Calculated properties

According to RPBE, InGaAl2Sb4 (Cm) (under uniaxial strain of -1% in the [001] direction) has a calculated smallest direct gap of 0.586 eV.
According to DFT-PBE, TaNbC2 (P-6) has a formation energy of -0.2 eV/atom.
At the r2SCAN+rVV10 level, TaBiS5 (Pm) (remark: doubtful: it includes the strain energy of another functional's geometry) shows a formation energy of -0.4 eV/atom.
At the WC level, FeCoNi2 (Pmm2) ((010) plane strained biaxially by +2.4%, remaining dimensions unchanged) shows a density of states within about 0.4 eV of the Fermi level of 0.840 states/eV per atom, a spin polarisation near the Fermi level of -54.59 % and a largest spin moment on one atom of 2.884 μB.
At the DFT-PBEsol level, Ru2FeTa (Fm-3m) shows an elastic Debye temperature of 403.2 K.
At the DFT-r2SCAN level, V2GeO4F2 (Pnma) ((100) plane strained biaxially by +2%, remaining dimensions unchanged) shows a mean distance to the nearest neighbour of 1.843 Å, a shortest distance from V to its first shell of neighbours of 1.932 Å and a longest distance from V to its first shell of neighbours of 2.041 Å.
At the GFN1-xTB (tight binding) level, CSi5 (I-4m2) (remark: without LO-TO splitting) shows a highest zone-center phonon frequency of 503 cm-1.
According to revPBE, TaW2Mo2C5 (P-6m2) (P-6m2 chemical order, 7% hetero-pairs) has a density of states within about 0.4 eV of the Fermi level of 0.298 states/eV per atom.
At the PBEsol+D3(BJ) level, Be3ZnS2Te2 (R3m) shows a formation energy of -0.6 eV/atom.
At the DFT-PBEsol level, GeSi2 (I-4m2) (+1% biaxial strain in the (001) plane) shows a lowest optical phonon at the zone centre (negative if imaginary) of 94.05 cm⁻¹.
At the DFT-PBEsol level, Pt3Cd3Ga2 (Pmm2) (at 8 GPa) shows a volume of 16 Å³/atom.
According to DFT-PBE, Pb2TiSnO6 (P4/mmm) has a calculated smallest direct gap of 1.839 eV.
According to PBE+D4, Na6O2BrI (P4/mmm) (biaxially strained by +0.5% in the (100) plane) has a calculated smallest direct gap of 1.877 eV.
According to DFT-PBEsol, GeSi5 (Imm2) (under an applied pressure of 4 GPa) has a lowest optical phonon at the zone centre (negative if imaginary) of 105.5 cm⁻¹.
According to DFT-PBEsol, ordered Ge1.5Si1.5N4 (Pm) (under uniaxial strain of -1.5% in the [010] direction) has a longest distance from Si to its first shell of neighbours of 1.758 Å and a mean transverse strain of 0.302 %.
At the DFT-PBEsol level, VWCN (R3m) (under uniaxial strain of -2% in the [0001] direction) shows a volume of 10 Å³/atom.